zircon-type ZrSiO4, point defect Vac_Si, net spin moment: 0 μB for charge -2, 1 μB for charge -3, metastable defect configuration for charge -2
functional: HSE06 + one-dimensional multiphonon theory
remark: one charge is never the lowest (negative U); a lower electronic state was found; the carrier changes its orbital on the way; one vibration describes it poorly; from an extrapolated curve; the repulsion is overstated; such values missed their lab check badly, and real capture can be far faster
electron trapping cross-section at 300 K, direct multiphonon mechanism, trap charge -2 before capture: 2.5e-23 cm²
electron trapping cross-section at 450 K, direct multiphonon mechanism, trap charge -2 before capture: 3.8e-22 cm²
direct multiphonon rate coefficient for electron capture at T = 300 K into the defect with initial charge q = -2: 1.4e-16 cm³/s
thermal activation energy of σn near 300 K, electron capture at q = -2: 0.19 eV

corundum (Al2O3), point defect Zn_Al, total spin moment of 1 μB in the 0 charge state and 0 μB in the -1 charge state
functional: r2SCAN + one-dimensional multiphonon theory with HSE06 coupling
remark: from an extrapolated curve; near or past the s-wave limit, so it only shows fast capture; such values missed their lab check badly, and real capture can be far faster
direct non-radiative multiphonon capture cross-section for holes at 300 K, defect initially in charge state -1: 3e-13 cm²

beta-Ga2O3 [C2/m], Co on Ga's site, on the Ga site with 6 O neighbours at a mean 2.00 Å, net spin 2 μB at charge 0 and 3 μB at charge -1, in a metastable form at charge 0
functional: HISS + one-dimensional multiphonon theory with HSE06 coupling
remark: a lower electronic state was found; other routes probably dominate; depends on where the coupling is taken; such values missed their lab check badly, and real capture can be far faster
electron trapping cross-section at 300 K, direct multiphonon mechanism, trap charge 0 before capture: 2.2e-21 cm²

GaN, (S_N–Mn_Ga) defect complex, net spin moment: 4 μB for charge +1, 5 μB for charge 0, metastable defect configuration for charge +1
functional: DD-r2SCAN + one-dimensional multiphonon theory with HSE06 coupling
remark: the carrier changes its orbital on the way; from an extrapolated curve; such values missed their lab check badly, and real capture can be far faster
direct non-radiative multiphonon capture cross-section for holes at 300 K, defect initially in charge state 0: 7.4e-16 cm²

AlN, (Vac_Al–Si_Al) defect complex, net spin moment: 1 μB for charge -1, 0 μB for charge -2, metastable defect configuration for charge -1
functional: DD-r2SCAN + one-dimensional multiphonon theory with HSE06 coupling
remark: from an extrapolated curve; other routes probably dominate; such values missed their lab check badly, and real capture can be far faster
direct non-radiative multiphonon capture cross-section for holes at 300 K, defect initially in charge state -2: 1.6e-23 cm²

rutile (TiO2), point defect Ga_Ti, total spin moment of 2 μB in the +1 charge state and 1 μB in the 0 charge state
functional: DD-r2SCAN + one-dimensional multiphonon theory with HSE06 coupling
remark: depends on the cell's size; the host also self-traps holes; from an extrapolated curve; such values missed their lab check badly, and real capture can be far faster
direct non-radiative multiphonon capture cross-section for holes at 300 K, defect initially in charge state 0: 3.4e-16 cm²

monoclinic ZrO2 [P21/c], point defect As_Zr, total spin moment of 1 μB in the 0 charge state and 0 μB in the -1 charge state
functional: r2SCAN + one-dimensional multiphonon theory with HSE06 coupling
remark: one charge is never the lowest (negative U); the host also self-traps holes; from an extrapolated curve; other routes probably dominate; near or past the s-wave limit, so it only shows fast capture; such values missed their lab check badly, and real capture can be far faster
direct non-radiative multiphonon capture cross-section for holes at 300 K, defect initially in charge state -1: 4.1e-14 cm²

diamond (C), (H_i–Vac_C) defect complex, total spin moment of 0 μB in the +1 charge state and 1 μB in the 0 charge state
functional: r2SCAN + one-dimensional multiphonon theory with HSE06 coupling
remark: may be a broken-symmetry spin state; other routes probably dominate; such values missed their lab check badly, and real capture can be far faster
direct non-radiative multiphonon capture cross-section for holes at 300 K, defect initially in charge state 0: 3.2e-15 cm²